First-principles data

Task: estimate the transition-state theory with Eckart tunneling on CCSD(T)//ωB97X-D3(BJ) result for the gas-phase proton-transfer reaction SiBr4 + CH3OH → SiBr3OCH3 + HBr (remark: the same calculation in ωB97M-V missed its lab check on rates; its basis overbinds saddles with such heavy atoms, so the barrier is probably too low).
Answer: log10 of the rate constant in cm³ molecule⁻¹ s⁻¹ (100 °C, high-pressure limit) -23.2, log10 of the rate constant in cm³ molecule⁻¹ s⁻¹ (200 °C, high-pressure limit) -21.2, log10 of the rate constant in cm³ molecule⁻¹ s⁻¹ (300 °C, high-pressure limit) -20.0 and log10 of the rate constant in cm³ molecule⁻¹ s⁻¹ (400 °C, high-pressure limit) -19.0

Q: What does r2SCAN+rVV10 give for the band of the symmetric Hf-Cl stretch of Cl bonded to Hf (one mode per cell) at the reacting site after the step HfCl4 → HfCl3* + Cl* on bare (111)-oriented Al (lateral cell size 1.1 nm²) (remark: such values missed their lab check in r2SCAN+rVV10; the product may have lower forms)?
A: The harmonic wavenumber is 356 cm-1.

Task: estimate the transition-state theory on r2SCAN+rVV10 result for the reaction Si-H* + SiH3Cl → Si-SiH3* + HCl on (110) face of silicon in which every outermost atom carries one hydrogen atom (10 Pa gas pressure, 1.25 nm² cell) (remark: this method missed its lab check on sticking probabilities; with estimated vibrations).
Answer: log10 of the net rate per site in s⁻¹, ignoring competing reactions (150 °C) -24.0, log10 of the net rate per site in s⁻¹, ignoring competing reactions (250 °C) -19.3, log10 of the net rate per site in s⁻¹, ignoring competing reactions (350 °C) -16.0 and log10 of the net rate per site in s⁻¹, ignoring competing reactions (450 °C) -13.6

Q: What does a collision-limit estimate on r2SCAN-D4//PBE0-D3(BJ) give for the gas-phase reaction MgCp(iPr) → MgCp + iPr (remark: not checked against measurements)?
A: The log10 of an upper bound on the high-pressure rate constant in s⁻¹ (200 °C) is -2.3, the log10 of an upper bound on the high-pressure rate constant in s⁻¹ (300 °C) is 1.3 and the log10 of an upper bound on the high-pressure rate constant in s⁻¹ (400 °C) is 3.8.

Task: estimate the HSE06 hybrid DFT result for interstitial O near the a-SiO2/a-InGaZnO4 interface (model 2) (at a depth of 1.1 Å in amorphous InGaZnO4 from interface 2, first shell of 2 In + 1 Zn for defect charge +2 and 2 In + 1 Zn for -2) (remark: one site in one model; a metastable level; not converged with the cell's size; this method missed its lab check).
Answer: transition level above valence band of amorphous InGaZnO4 (-1/-2) 1.48 eV, transition level below conduction band of amorphous InGaZnO4 (-1/-2) 1.15 eV, transition level above valence band of amorphous SiO2 (-1/-2) 2.21 eV and transition level below conduction band of amorphous SiO2 (-1/-2) 5.26 eV

Task: estimate the transition-state theory on rev-vdW-DF2//r2SCAN+rVV10 result for MoCl5 adsorbed on AlN(0001) surface terminated by NH2 on three quarters of the top Al and by NH3 on the remaining quarter (lateral cell area: 1.00 nm²) (remark: not checked against measurements; includes a surface proton's move; the polar slab has an unscreened field).
Answer: Arrhenius activation energy of molecular desorption (250 °C) 0.99 eV, log10 of the rate constant of molecular desorption in s⁻¹ (150 °C) 7.8, log10 of the rate constant of molecular desorption in s⁻¹ (250 °C) 10.0, log10 of the rate constant of molecular desorption in s⁻¹ (350 °C) 11.5 and log10 of the rate constant of molecular desorption in s⁻¹ (450 °C) 12.6

Q: What does transition-state theory on HSE06-D3(BJ)//r2SCAN+rVV10 give for the reaction Si-H* + TiCl4 → Si-TiCl3* + HCl (ligand exchange on a hydrogen-ended surface) on hydrogen-terminated (100) surface of Si0.5Ge0.5 (2×1 reconstruction, one H per dimer atom) (1.22 nm² slab cell) (remark: not checked against measurements; one random arrangement of the alloy)?
A: The log10 of the rate constant of crossing the barrier in s⁻¹ (from the adsorbed state, 300 °C) is 0.7 and the log10 of the rate constant of crossing the barrier in s⁻¹ (from the adsorbed state, 400 °C) is 2.6.

Q: What does B2GP-PLYP-D3(BJ)//ωB97X-D3(BJ) give for the gas-phase dissociative ionization e⁻ + SiI(OMe)2 → SiI(OMe)⁺ + OCH3 + 2 e⁻ (remark: not checked against measurements)?
A: The thermochemical threshold energy at 0 K is 11.55 eV.

Task: estimate the HSE06 (partly with r2SCAN force constants) + T-matrix and Boltzmann transport result for a chlorine substitutional on oxygen (Cl_O) in β-Ga2O3 (space group C2/m, #12) (O_3c site (2 oct. Ga nearest neighbors), charge +1 e, defect conc. 1E20/cm³, w/o free-carrier scattering, directional avg.) (remark: the same calculation in r2SCAN missed its lab check on dopants that give free carriers; the defect's scattering is probably a little low).
Answer: lattice thermal conductivity at 300 K (with only the defect's force-constant change) 14.8 W/(m K)

Task: estimate the B2GP-PLYP-D3(BJ)//ωB97X-D3(BJ) result for electron-impact ion-pair formation from gas-phase TiCl(OH)2 yielding TiCl(OH)⁺ and OH⁻ (remark: not checked against measurements).
Answer: thermochemical threshold energy at 0 K 10.73 eV

Task: estimate the PBE0-D3(BJ)//ωB97X-D3(BJ) result for the reaction SnF3(NH2)(g) + e⁻ → SnF2(NH2)(g) + F⁻(g) (remark: not checked against measurements).
Answer: thermochemical threshold energy at 0 K 1.25 eV

Q: What does RPBE give for the asymmetric 22.6° grain boundary (13 -11 3)/(7 13 -9) (Σ13) in fluorite NiSi2 (remark: not checked against measurements)?
A: The grain boundary energy is 0.85 J/m².

Q: What does HSE06 on r2SCAN geometries give for an O atom (neighbours Ga at 1.89 Å (which has 4 O), Zn at 2.02 Å (4 O), In at 2.24 Å (6 O), In at 2.42 Å (5 O); 2.7 Å from the defect) at an O vacancy (charge 0; the missing O was bonded to 4 In; nearest metals In at 1.7 Å, In at 1.9 Å, In at 2.1 Å, In at 2.6 Å and Zn at 3.2 Å) in amorphous 5:1:3 indium-gallium-zinc oxide (remark: such values missed their lab check; a learned potential made the glass; it may ionize in a larger cell)?
A: The quadrupole coupling C_Q of ¹⁷O is 1.91 MHz and the field-gradient asymmetry η is 0.44.

Q: What does transition-state theory on HSE06-D3(BJ)//r2SCAN+rVV10 give for the reaction Ru(PhEt)(Et-chd) → Ru(PhEt)* + Et-chd (Ru(PhEt)(Et-chd) = (1-ethyl-1,4-cyclohexadiene)(ethylbenzene)ruthenium) at a full inhibitor layer of butanal (bound by butanal → C4H8O*; 0.9 per nm²) on a-Si3N4 surface bearing 4.3 NH2 groups and 4.3 NH groups per nm² (10 Pa gas pressure, 1.16 nm² cell) (remark: not checked against measurements; from a constrained structure, not a true saddle; its edge-sharing tetrahedra may be unusually reactive; one patch of a glass that a learned potential made; the slab has a lower form; with estimated vibrations)?
A: The log10 of the net rate per site in s⁻¹, ignoring competing reactions (150 °C) is -15.3, the log10 of the net rate per site in s⁻¹, ignoring competing reactions (250 °C) is -11.3 and the log10 of the net rate per site in s⁻¹, ignoring competing reactions (350 °C) is -8.7.

Task: estimate the scalar-relativistic LDA result for a single gas-phase pair of neutral Ge and Rb atoms (unrestricted formalism, lowest electronic state obtained) (remark: unlike r2SCAN's).
Answer: net number of unpaired spins (0.5 Å apart) 1 and net number of unpaired spins (2.2 Å apart) 1

Task: estimate the r2SCAN+rVV10 result for a free-standing (112) film of 16 cation layers cut from tetragonal (P42/nmc) Hf0.5Zr0.5O2 (indexed on a 3.6 × 3.6 × 5.2 Å cell, Hf and Zr in alternate planes, bare) (remark: not checked against measurements; it may have no barrier to the lower form; only metastable).
Answer: effective coordination number in cation layer 7 (counted from the surface, mean of both faces) 6.8 and effective coordination number in cation layer 8 (counted from the surface, mean of both faces) 6.7